First-principles data

Formula	Case	Functional	Remark	Result
Ir in place of one Si atom in the top plane of the Si/Ti-terminated C54-TiSi2(131) surface	axes a < b < c	BEEF-vdW on rescaled rev-vdW-DF2 geometries	the same calculation in rev-vdW-DF2 missed its lab check on pure metals; metastable, as a structure with a displaced host atom lies lower	energy to replace one silicon atom with iridium using the elemental solids as reservoirs 0.51 eV; energy of the impurity at this site relative to the same kind of site 4.6 Å deep (negative means more stable here) -0.52 eV
one Br atom filling a single Ru vacancy 2.1 Å beneath the Al/Ru-terminated (110) facet of RuAl	-	BEEF-vdW on rescaled rev-vdW-DF2 geometries	the same calculation in rev-vdW-DF2 missed its lab check on pure metals	formation energy of substitutional Br on the Ru site relative to HBr(g) − 1/2 H<sub>2</sub>(g) and Ru(s) 3.46 eV; energy of the impurity at this site relative to the same kind of site 4.2 Å deep (negative means more stable here) -0.33 eV
Be atom occupying an Ta site in amorphous Cu<sub>50</sub>Ta<sub>50</sub>	mean of the per-site values	RPBE on r2SCAN geometries	not checked against measurements; a learned potential made the glass; only 2 sites gave a value	substitutional energy with respect to bulk beryllium and bulk tantalum 0.50 eV
one Zn atom filling a single Ti vacancy 5.1 Å beneath the Si/Ti-terminated (210) facet of TiSi	b < c < a setting	BEEF-vdW on rescaled rev-vdW-DF2 geometries	the same calculation in rev-vdW-DF2 missed its lab check on pure metals	energy to replace one titanium atom with zinc using the elemental solids as reservoirs 3.15 eV
substitutional Rh at a site 5.2 Å below the Mo(111) surface	-	r2SCAN+rVV10 on rescaled rev-vdW-DF2 geometries	the same calculation in rev-vdW-DF2 missed its lab check on pure metals	energy to replace one molybdenum atom with rhodium using the elemental solids as reservoirs 0.71 eV
one Hf atom filling a single Si vacancy 1.9 Å beneath the Co/Si-terminated (110) facet of CoSi<sub>2</sub>	-	RPBE on rescaled rev-vdW-DF2 geometries	the same calculation in rev-vdW-DF2 missed its lab check on pure metals	energy to replace one silicon atom with hafnium using the elemental solids as reservoirs 0.19 eV; energy of the impurity at this site relative to the same kind of site 3.8 Å deep (negative means more stable here) -0.13 eV
Ge atom occupying an Ti site in amorphous TiB<sub>2</sub>	mean of the per-site values	PBEsol on r2SCAN geometries	not checked against measurements; a learned potential made the glass	substitutional energy with respect to bulk germanium and bulk titanium 3.46 eV
Sb atom occupying an Ni site in amorphous Ni<sub>55</sub>W<sub>45</sub>	mean of the per-site values	RPBE on r2SCAN geometries	not checked against measurements; a learned potential made the glass	substitutional energy with respect to bulk antimony and bulk nickel 1.00 eV
H-substituted Al(111) (one host atom replaced in the top layer)	H at the vacancy edge, cost of creating the vacancy included	r2SCAN+rVV10 on rescaled rev-vdW-DF2 geometries	the same calculation in rev-vdW-DF2 missed its lab check on pure metals	defect formation energy of substitutional H at Al site, referenced to gaseous ½ H<sub>2</sub> and elemental solid Al 0.51 eV; energy of the impurity at this site relative to the same kind of site 4.7 Å deep (negative means more stable here) -0.60 eV
Zn substituting for one Sc atom at a depth of 2.6 Å in Sc-terminated ScSi(010)	c < a < b setting	BEEF-vdW on rescaled rev-vdW-DF2 geometries	the same calculation in rev-vdW-DF2 missed its lab check on pure metals	energy to replace one scandium atom with zinc using the elemental solids as reservoirs 2.62 eV; energy of the impurity at this site relative to the same kind of site 4.8 Å deep (negative means more stable here) 0.01 eV
Rh in place of one Ni atom 5.2 Å below the ferromagnetic Ni(100) surface	-	r2SCAN+rVV10 on rescaled rev-vdW-DF2 geometries	the same calculation in rev-vdW-DF2 missed its lab check on pure metals	E<sub>sub</sub> (Rh from Rh(s), Ni to FM Ni(s)) 0.08 eV
Sc-substituted Rh(110) (one host atom replaced in the top layer)	-	RPBE on rescaled rev-vdW-DF2 geometries	the same calculation in rev-vdW-DF2 missed its lab check on pure metals	energy to replace one rhodium atom with scandium using the elemental solids as reservoirs -2.70 eV
Si-terminated NbSi<sub>2</sub>(10-12) with one Nb atom 1.2 Å below the surface replaced by Rh	-	r2SCAN+rVV10 on rescaled rev-vdW-DF2 geometries	the same calculation in rev-vdW-DF2 missed its lab check on pure metals	energy to replace one niobium atom with rhodium using the elemental solids as reservoirs 0.04 eV; energy of the impurity at this site relative to the same kind of site 4.1 Å deep (negative means more stable here) -0.95 eV
Pt atom occupying an Ta site in amorphous Ta<sub>75</sub>Si<sub>25</sub>	mean of the per-site values	PBEsol on r2SCAN geometries	not checked against measurements; a learned potential made the glass	substitutional energy with respect to bulk platinum and bulk tantalum -1.08 eV
Ta atom occupying an Ti site in amorphous Ti<sub>38</sub>B<sub>25</sub>N<sub>37</sub>	mean of the per-site values	PBEsol on r2SCAN geometries	not checked against measurements; a learned potential made the glass	substitutional energy with respect to bulk tantalum and bulk titanium 1.09 eV
Pd_Al in IrAl(110) (top surface layer, Al/Ir-terminated)	-	r2SCAN+rVV10 on rescaled rev-vdW-DF2 geometries	the same calculation in rev-vdW-DF2 missed its lab check on pure metals	energy to replace one aluminum atom with palladium using the elemental solids as reservoirs 2.45 eV; energy of the impurity at this site relative to the same kind of site 4.4 Å deep (negative means more stable here) -1.01 eV
Rh_Si defect 4.5 Å beneath the Mo/Si-terminated tetragonal MoSi<sub>2</sub>(110) surface	-	BEEF-vdW on rescaled rev-vdW-DF2 geometries	the same calculation in rev-vdW-DF2 missed its lab check on pure metals	energy to replace one silicon atom with rhodium using the elemental solids as reservoirs 2.52 eV
Hf atom occupying an Ni site in amorphous Ni<sub>55</sub>W<sub>45</sub>	mean of the per-site values	r2SCAN	not checked against measurements; a learned potential made the glass	substitutional energy with respect to bulk hafnium and bulk nickel 0.29 eV
Sb in place of one Al atom in the top plane of the Al-terminated NiAl(100) surface	-	r2SCAN+rVV10 on rescaled rev-vdW-DF2 geometries	the same calculation in rev-vdW-DF2 missed its lab check on pure metals; the clean slab may be magnetic; run without spin, though it may be magnetic; metastable, as the impurity lies lower away from the site	substitutional impurity formation energy (μ_Sb set by gaseous SbH<sub>3</sub> minus 3/2 H<sub>2</sub>, μ_Al by bulk solid Al) -1.51 eV
Zr in place of one Ru atom 4.6 Å below the Ru(10-10) surface	-	RPBE on rescaled rev-vdW-DF2 geometries	the same calculation in rev-vdW-DF2 missed its lab check on pure metals	energy to replace one ruthenium atom with zirconium using the elemental solids as reservoirs -0.39 eV
B atom occupying an Zr site in amorphous Ni<sub>50</sub>Zr<sub>50</sub>	mean of the per-site values	RPBE on r2SCAN geometries	not checked against measurements; a learned potential made the glass; only 2 sites gave a value	substitutional energy with respect to bulk boron and bulk zirconium 0.27 eV
W_Si defect 5.1 Å beneath the Si/Ti-terminated (0001) surface of Ti<sub>5</sub>Si<sub>3</sub>	-	r2SCAN+rVV10 on rescaled rev-vdW-DF2 geometries	the same calculation in rev-vdW-DF2 missed its lab check on pure metals; the slab may have a lower magnetic state; run without spin, though it may be magnetic	energy to replace one silicon atom with tungsten using the elemental solids as reservoirs 3.44 eV
Ag atom occupying an Ru site in amorphous Ru<sub>50</sub>Zr<sub>50</sub>	mean of the per-site values	r2SCAN	not checked against measurements; a learned potential made the glass	substitutional energy with respect to bulk silver and bulk ruthenium 0.69 eV
Pt on W's site in amorphous Ru46W28N26	mean over sites	PBEsol on r2SCAN geometries	not checked against measurements; a learned potential made the glass; only 2 sites gave a value	substitutional energy with respect to bulk platinum and bulk tungsten 1.41 eV